First-principles data

When the gas-phase silylation Sc(Me-amd)3 + SiH4 → Sc(Me-amd)2(SiH3) + HMe-amd (HMe-amd: N,N'-dimethylacetamidine, Me-amd: N,N'-dimethylacetamidinate) is calculated with r²SCAN-D4//ωB97X-D3(BJ) (remark: not checked against measurements; the saddle lies below the separated products), the Δ‡H at 298 K (singlet PES, referenced to separated reactants) is 80.1 kJ/mol. When GaF3 + CH3SH → Ga(CH3S)F2 + HF (gas-phase protonolysis) is calculated with PW6B95-D3(BJ)//ωB97X-D3(BJ) (remark: the same calculation in ωB97M-V missed its lab check on activation energies; the saddle lies below the separated products), the Δ‡H at 298 K (singlet PES, referenced to separated reactants) is -43.5 kJ/mol. We ran ωB97M-V//ωB97X-D3(BJ) on the bimolecular gas-phase insertion step SiF2 + SiH2I2 → SiHF2SiHI2 (remark: this method missed its lab check on activation energies) and found that its Δ‡H at 298 K (singlet PES, referenced to separated reactants) is 115.0 kJ/mol. We ran r²SCAN-D4//ωB97X-D3(BJ) on the gas-phase abstraction reaction of O atoms with Ga(C2H5)3 to give Ga(C2H4)(C2H5)2 and OH (remark: the same calculation in ωB97M-V missed its lab check on activation energies; the saddle lies below the separated products) and found that its activation enthalpy at 298 K relative to the separated reactants on the triplet surface is -162.0 kJ/mol. We ran PW6B95-D3(BJ)//ωB97X-D3(BJ) on the gas-phase reaction MoCp2 + Si(NH2)(OSiH3)3 → MoH(NHSi(OSiH3)3)Cp2 (second reactant: a molecular model of an amino group on oxide; surface modeled: silicon oxynitride) (remark: not checked against measurements) and found that its activation enthalpy at 298 K relative to the separated reactants on the triplet surface is 121.7 kJ/mol. When the gas-phase reaction MoH2Cp2 + SiF(OH)(OSiH3)2 → MoH(OSiF(OSiH3)2)Cp2 + H2 (second reactant: a molecular model of a silanol beside a fluoride; surface modeled: silica) is calculated with PW6B95-D3(BJ)//ωB97X-D3(BJ) (remark: not checked against measurements), the Δ‡H at 298 K (singlet PES, referenced to separated reactants) is 132.8 kJ/mol. When the gas-phase abstraction Ti(CH3CH(CH3)O)4 + CH3 → Ti(CH3CH(CH2)O)(CH3CH(CH3)O)3 + CH4 is calculated with ωB97M-V//ωB97X-D3(BJ) (remark: this method missed its lab check on activation energies), the activation enthalpy ΔH‡ at 298 K for the doublet pathway from isolated reactants is 50.5 kJ/mol. We ran r²SCAN-D4//ωB97X-D3(BJ) on the gas-phase oxidative addition of Si2H6 to the acetylacetonate complex Rh(C2H4)2(acac), yielding Rh(C2H4)2(SiH3)2(acac) (acac: acetylacetonate) (remark: the same calculation in ωB97M-V missed its lab check on activation energies) and found that its Δ‡H at 298 K (singlet PES, referenced to separated reactants) is 48.3 kJ/mol. We ran PBE0-D3(BJ)//ωB97X-D3(BJ) on the gas-phase silylation HfF4 + SiHCl3 → Hf(SiCl3)F3 + HF (remark: not checked against measurements; the saddle lies below the separated products) and found that its Δ‡H at 298 K (singlet PES, referenced to separated reactants) is 185.1 kJ/mol. When Ir(Me-amd)(CO) + H2O → IrH(Me-amd)(OH)(CO) (oxidative addition, gas phase) (Me-amd: N,N'-dimethylacetamidinate) is calculated with ωB97M-V//ωB97X-D3(BJ) (remark: this method missed its lab check on activation energies), the Δ‡H at 298 K (singlet PES, referenced to separated reactants) is -34.7 kJ/mol. When the gas-phase protolysis InClI2 + HI → InI3 + HCl is calculated with PW6B95-D3(BJ)//ωB97X-D3(BJ) (remark: the same calculation in ωB97M-V missed its lab check on activation energies), the Δ‡H at 298 K (singlet PES, referenced to separated reactants) is -16.1 kJ/mol. We ran PBE0-D3(BJ)//ωB97X-D3(BJ) on gas-phase abstraction from ZrCl4 by GeH3 to form ZrCl3 and GeH3Cl (remark: the same calculation in ωB97M-V missed its lab check on activation energies; the saddle lies below the separated products) and found that its activation enthalpy ΔH‡ at 298 K for the doublet pathway from isolated reactants is 38.3 kJ/mol. We ran PW6B95-D3(BJ)//ωB97X-D3(BJ) on HfH3F + SiH4 → HfH4 + SiH3F (gas-phase ligand exchange) (remark: not checked against measurements; the saddle lies below the separated products) and found that its Δ‡H at 298 K (singlet PES, referenced to separated reactants) is 98.8 kJ/mol. When the gas-phase protolysis RuCp2 + PH3 → Ru(PH2)Cp + CpH is calculated with PW6B95-D3(BJ)//ωB97X-D3(BJ) (remark: the same calculation in ωB97M-V missed its lab check on activation energies; the saddle lies below the separated products), the Δ‡H at 298 K (singlet PES, referenced to separated reactants) is 193.9 kJ/mol. We ran ωB97M-V//ωB97X-D3(BJ) on the gas-phase silylation MoO2F2 + Si2Cl6 → MoO2(SiCl3)F + SiCl3F (remark: not checked against measurements) and found that its Δ‡H at 298 K (singlet PES, referenced to separated reactants) is 187.5 kJ/mol. When the gas-phase addition reaction between Nb((CH3)3CN)(N(CH3)2)3 and SiH2Cl2 that gives Nb(SiH2ClNC(CH3)3)(N(CH3)2)3Cl is calculated with PW6B95-D3(BJ)//ωB97X-D3(BJ) (remark: not checked against measurements; a far lower saddle may exist), the Δ‡H at 298 K (singlet PES, referenced to separated reactants) is -20.9 kJ/mol. We ran PBE0-D3(BJ)//ωB97X-D3(BJ) on the bimolecular oxidative-addition reaction between Pt(CH3)2(CO)2(g) and HI(g) producing PtH(CH3)2I(CO)2(g) (remark: the same calculation in ωB97M-V missed its lab check on activation energies) and found that its Δ‡H at 298 K (singlet PES, referenced to separated reactants) is 66.1 kJ/mol. We ran ωB97M-V//ωB97X-D3(BJ) on MoCl2F2 + HF → MoClF3 + HCl (gas-phase protonolysis) (remark: this method missed its lab check on activation energies) and found that its activation enthalpy at 298 K relative to the separated reactants on the triplet surface is 34.6 kJ/mol. When SiH2I2 + (CH3)2NNH2 → SiHI2NHN(CH3)2 + H2 (gas-phase protonolysis) is calculated with ωB97M-V//ωB97X-D3(BJ) (remark: this method missed its lab check on activation energies), the Δ‡H at 298 K (singlet PES, referenced to separated reactants) is 135.6 kJ/mol. We ran r²SCAN-D4//ωB97X-D3(BJ) on the vapor-phase exchange reaction [Ir(hfac)(CO)2] + Al(CH3)3 → Ir(CH3)(CO)2 + [Al(hfac)(CH3)2] (hfac: hexafluoroacetylacetonate) (remark: not checked against measurements) and found that its Δ‡H at 298 K (singlet PES, referenced to separated reactants) is 5.5 kJ/mol. When the protonolysis channel of the gas-phase MoF6 + CH3C(O)OH reaction leading to Mo(CH3C(O)O)F5 + HF is calculated with PBE0-D3(BJ)//ωB97X-D3(BJ) (remark: the same calculation in ωB97M-V missed its lab check on activation energies), the Δ‡H at 298 K (singlet PES, referenced to separated reactants) is 30.3 kJ/mol. We ran CCSD(T)//ωB97X-D3(BJ) on Ti(CH3)Cl3 + SiH2Cl2 → Ti(SiHCl2)(CH3)Cl2 + HCl (silylation, gas phase) (remark: not checked against measurements; its basis overbinds saddles with such heavy atoms, so the barrier is probably too low) and found that its Δ‡H at 298 K (singlet PES, referenced to separated reactants) is 189.0 kJ/mol. When the gas-phase protolysis Mo(CH2CHCH2)Cp(CO)2 + HBr → MoCpBr(CO)2 + CH3CHCH2 is calculated with PBE0-D3(BJ)//ωB97X-D3(BJ) (remark: the same calculation in ωB97M-V missed its lab check on activation energies), the Δ‡H at 298 K (singlet PES, referenced to separated reactants) is 48.0 kJ/mol. We ran CCSD(T)//ωB97X-D3(BJ) on Ni(CH2CHCH2)2 + PH3 → Ni(CH2CHCH2)(PH2) + CH3CHCH2 (gas-phase protonolysis) (remark: the same calculation in ωB97M-V missed its lab check on activation energies; the saddle lies below the separated products; a large T1 diagnostic; its basis overbinds saddles with such heavy atoms, so the barrier is probably too low) and found that its Δ‡H at 298 K (singlet PES, referenced to separated reactants) is 77.9 kJ/mol. We ran PW6B95-D3(BJ)//ωB97X-D3(BJ) on the gas-phase protolysis VCl4 + (CH3)2NNH2 → V(CH3N(CH3)NH)Cl3 + HCl (remark: the same calculation in ωB97M-V missed its lab check on activation energies) and found that its activation enthalpy ΔH‡ at 298 K for the doublet pathway from isolated reactants is -21.8 kJ/mol. We ran ωB97M-V//ωB97X-D3(BJ) on NbF4I + HI → NbF3I2 + HF (gas-phase protonolysis) (remark: this method missed its lab check on activation energies; the saddle lies below the separated products) and found that its Δ‡H at 298 K (singlet PES, referenced to separated reactants) is 42.9 kJ/mol. When the gas-phase protolysis SnCl2F2 + HF → SnClF3 + HCl is calculated with PW6B95-D3(BJ)//ωB97X-D3(BJ) (remark: the same calculation in ωB97M-V missed its lab check on activation energies), the Δ‡H at 298 K (singlet PES, referenced to separated reactants) is 52.5 kJ/mol. When the gas-phase ligand exchange Ru(Et)Cp(CO)2 + SiH(CH3)3 = RuHCp(CO)2 + Si(CH2CH3)(CH3)3 is calculated with PW6B95-D3(BJ)//ωB97X-D3(BJ) (remark: not checked against measurements; part of the path wasn't followed, so the barrier may be higher), the Δ‡H at 298 K (singlet PES, referenced to separated reactants) is 184.3 kJ/mol. We ran r²SCAN-D4//ωB97X-D3(BJ) on the gas-phase protolysis Cu(dmap)2 + HN(CH3)2 → Cu(N(CH3)2)(dmap) + Hdmap (Hdmap: 1-dimethylamino-2-propanol, dmap: 1-dimethylamino-2-propoxide) (remark: the same calculation in ωB97M-V missed its lab check on activation energies; the saddle lies below the separated products) and found that its activation enthalpy ΔH‡ at 298 K for the doublet pathway from isolated reactants is 33.5 kJ/mol. When Mo(OH)2F4 + H2O → Mo(OH)3F3 + HF (gas-phase protonolysis) is calculated with PW6B95-D3(BJ)//ωB97X-D3(BJ) (remark: the same calculation in ωB97M-V missed its lab check on activation energies), the Δ‡H at 298 K (singlet PES, referenced to separated reactants) is 46.0 kJ/mol. When Co(CH2CHCH2)(CO)3 + SiHCl3 → Co(SiCl3)(CO)3 + CH3CHCH2 (silylation, gas phase) is calculated with r²SCAN-D4//ωB97X-D3(BJ) (remark: not checked against measurements; part of the path wasn't followed, so the barrier may be higher), the Δ‡H at 298 K (singlet PES, referenced to separated reactants) is 72.8 kJ/mol. We ran r²SCAN-D4//ωB97X-D3(BJ) on the gas-phase reaction CoCp2 + C6H5OH → Co(OC6H5)Cp + CpH (second reactant: a molecular model of a phenolic hydroxyl; surface modeled: an oxidised carbon mask, or a resist) (remark: not checked against measurements; the saddle lies below the separated products) and found that its enthalpy change from separated reactants to the quartet-path TS at 298 K is 80.0 kJ/mol.